prereaction complex for gas-phase formation of NiBrCl and HCl from NiCl$_2$ and HBr by protonolysis, multiplicity = 3 | PBE0-D3(BJ)//ωB97X-D3(BJ) (remark: not checked against measurements) | enthalpy change from the free reactants at 298 K -40.4 kJ mol⁻¹
pre-abstraction complex for SnCl$_2$ + SiCl$_3$ → SnCl + SiCl$_4$ (gas phase), multiplicity: doublet | r²SCAN-D4//ωB97X-D3(BJ) (remark: not checked against measurements) | enthalpy change from the free reactants at 298 K -72.9 kJ mol⁻¹
reactant adduct in the vapor-phase ligand-exchange step RhHCl$_2$ + BH$_3$ → RhH$_2$Cl + BH$_2$Cl, multiplicity = 3 | PW6B95-D3(BJ)//ωB97X-D3(BJ) (remark: not checked against measurements) | enthalpy change from the free reactants at 298 K -86.0 kJ mol⁻¹
intermediate of the gas-phase ligand exchange Hf(CH3O)4 + SiH3N(CH3)2 → Hf(N(CH3)2)(CH3O)3 + SiH3OCH3, S = 0, new bonds formed and old bonds not yet broken | ωB97M-V//ωB97X-D3(BJ) (remark: not checked against measurements) | enthalpy change from the free reactants at 298 K -58.7 kJ mol⁻¹
exit-channel complex of the gas-phase protolysis Co(CH$_2$CHCH$_2$)(CO)$_3$ + (CH$_3$)$_3$CNH$_2$ ⟶ Co((CH$_3$)$_3$CNH)(CO)$_3$ + CH$_3$CHCH$_2$, spin singlet | r²SCAN-D4//ωB97X-D3(BJ) (ωB97X-V for some structures) (remark: not checked against measurements) | enthalpy change from the free reactants at 298 K 58.1 kJ mol⁻¹
reactant complex of the gas-phase insertion WH2Cp2 + GeH2 → WH(GeH3)Cp2, spin singlet | r²SCAN-D4//ωB97X-D3(BJ) (remark: not checked against measurements) | enthalpy change from the free reactants at 298 K -102.3 kJ mol⁻¹
product-side complex of the gas-phase protolysis Ta(N(CH$_3$)$_2$)5 + HCOOH = Ta(N(CH$_3$)$_2$)4(HCOO) + HN(CH$_3$)$_2$, spin singlet | r²SCAN-D4//ωB97X-D3(BJ) (remark: not checked against measurements) | enthalpy change from the free reactants at 298 K -140.6 kJ mol⁻¹
intermediate structure in the gas-phase conversion of Mo(C$_6$H$_6$)(CO)$_2$ and CH$_4$ into MoH(C$_6$H$_6$)(CH$_3$)(CO)$_2$ by oxidative addition, S = 0, old bonds retained and new bonds formed, not on the reaction path | ωB97M-V//ωB97X-D3(BJ) (remark: not checked against measurements) | enthalpy change from the free reactants at 298 K -39.3 kJ mol⁻¹
product complex for the gas-phase protonolysis reaction ScCl$_3$ + HBr → ScBrCl$_2$ + HCl, spin singlet | PBE0-D3(BJ)//ωB97X-D3(BJ) (remark: not checked against measurements) | enthalpy change from the free reactants at 298 K -60.9 kJ mol⁻¹
product complex of the gas-phase silylation Mo(CH2CHCH2)Cp(CO)2 + SiH2Cl2 → Mo(SiHCl2)Cp(CO)2 + CH3CHCH2, spin singlet | ωB97M-V//ωB97X-D3(BJ) (remark: not checked against measurements) | enthalpy change from the free reactants at 298 K -67.3 kJ mol⁻¹
reactant complex of the gas-phase reaction Mo(MeCp)(CO)(NO) + SiH3NHSiH3 → MoH(N(SiH3)2)(MeCp)(CO)(NO), singlet; second reactant: a molecular model of an imide bridge; surface modeled: silicon nitride | r²SCAN-D4//ωB97X-D3(BJ) (remark: not checked against measurements) | enthalpy change from the free reactants at 298 K -161.8 kJ mol⁻¹
reactant complex of the gas-phase oxidative addition RhCp(CO) + HBr → RhHCpBr(CO), spin singlet | PBE0-D3(BJ)//ωB97X-D3(BJ) (remark: not checked against measurements) | enthalpy change from the free reactants at 298 K -79.1 kJ mol⁻¹
the reactant complex of the gas-phase protolysis Ga(C2H5)(NH2)2 + NH3 → Ga(NH2)3 + C2H6, singlet | ωB97M-V//ωB97X-D3(BJ) (remark: not checked against measurements) | enthalpy change from the free reactants at 298 K -56.4 kJ mol⁻¹
reactant complex of the gas-phase abstraction TaH3Cp2 + Br → TaH2Cp2 + HBr, multiplicity: doublet | r²SCAN-D4//ωB97X-D3(BJ) (remark: not checked against measurements; strong spin-orbit coupling is left out) | enthalpy change from the free reactants at 298 K 9.8 kJ mol⁻¹
reactant complex of the gas-phase ligand exchange MoH2(EtCp)2 + Al(CH3)3 → MoH(EtCp)2(CH3) + AlH(CH3)2, spin singlet | PBE0-D3(BJ)//ωB97X-D3(BJ) (remark: not checked against measurements) | enthalpy change from the free reactants at 298 K -71.2 kJ mol⁻¹
RuCl2(CO)3···N2H4 precursor complex on the gas-phase protolysis pathway to Ru(NH2NH)Cl(CO)3 + HCl, singlet spin state | ωB97M-V//ωB97X-D3(BJ) (remark: not checked against measurements) | enthalpy change from the free reactants at 298 K -181.5 kJ mol⁻¹
product-side complex on the gas-phase ligand-exchange pathway from MoCl$_5$ + Al(C$_2$H$_5$)$_3$ to Mo(C$_2$H$_5$)Cl$_4$ + Al(C$_2$H$_5$)$_2$Cl, multiplicity: doublet | r²SCAN-D4//ωB97X-D3(BJ) (remark: not checked against measurements) | enthalpy change from the free reactants at 298 K -177.7 kJ mol⁻¹
reactant complex of the gas-phase abstraction Ti(CH3)2Cp2 + CH3 → Ti(CH2)(CH3)Cp2 + CH4, multiplicity: doublet | r²SCAN-D4//ωB97X-D3(BJ) (remark: not checked against measurements) | enthalpy change from the free reactants at 298 K -3.0 kJ mol⁻¹
reactant adduct in the vapor-phase ligand-exchange step SiH$_2$(CH$_3$)$_2$ + AlH$_3$ → SiH$_3$CH$_3$ + AlH$_2$(CH$_3$), spin singlet | PBE0-D3(BJ)//ωB97X-D3(BJ) (remark: not checked against measurements) | enthalpy change from the free reactants at 298 K -41.2 kJ mol⁻¹
product complex of the gas-phase abstraction Cu(iPr-amd) + O → Cu(CH3CH(CH3)NC(CH2)NCH(CH3)CH3) + OH, triplet; iPr-amd: N,N'-diisopropylacetamidinate | PW6B95-D3(BJ)//ωB97X-D3(BJ) (remark: not checked against measurements) | enthalpy change from the free reactants at 298 K -314.2 kJ mol⁻¹
the reactant complex of the gas-phase protolysis PtF6 + CH3CH2OH → Pt(CH3CH2O)F5 + HF, triplet | PW6B95-D3(BJ)//ωB97X-D3(BJ) (remark: not checked against measurements; strong spin-orbit coupling is left out) | enthalpy change from the free reactants at 298 K -155.3 kJ mol⁻¹
reactant adduct in the vapor-phase ligand-exchange step WH(O)F$_3$ + AlH$_3$ → WH$_2$(O)F$_2$ + AlH$_2$F, spin singlet | PBE0-D3(BJ)//ωB97X-D3(BJ) (remark: not checked against measurements) | enthalpy change from the free reactants at 298 K -110.5 kJ mol⁻¹
reactant adduct in the vapor-phase ligand-exchange step RhF$_6$ + Ga(CH$_3$)$_3$ → Rh(CH$_3$)F$_5$ + Ga(CH$_3$)$_2$F, multiplicity = 4 | r²SCAN-D4//ωB97X-D3(BJ) (remark: not checked against measurements) | enthalpy change from the free reactants at 298 K -247.9 kJ mol⁻¹
product complex of the gas-phase ligand exchange Rh(hfac)(CO)2 + SiH3N(CH3)2 → Rh(N(CH3)2)(CO)2 + SiH3OC(CF3)(CHC(CF3)(O)), singlet; hfac: hexafluoroacetylacetonate | PBE0-D3(BJ)//ωB97X-D3(BJ) (remark: not checked against measurements) | enthalpy change from the free reactants at 298 K -26.9 kJ mol⁻¹